compound	system	functional	remark	mean bridging-anion bond angle between neighbouring octahedra [degrees]	max. cell-angle deviation from 90° [degrees]
perovskite cell of 8 CaTiO3 units with co-substitution of 4 Ca by Bi and 4 Ti by Sc	one quasi-random cell, stress-free, space group Cc, pseudocubic axes a ≤ b ≤ c	LDA	not checked against measurements; the perovskite cell's tilts and polarity may come from its cation order	151.4	0.4
perovskite cell of 8 CaTiO3 units with co-substitution of 1 Ca by Na and 1 Ti by Nb	one quasi-random cell, stress-free, space group P1, pseudocubic axes a ≤ b ≤ c	LDA	not checked against measurements; the perovskite cell's tilts and polarity may come from its cation order	153.0	1.2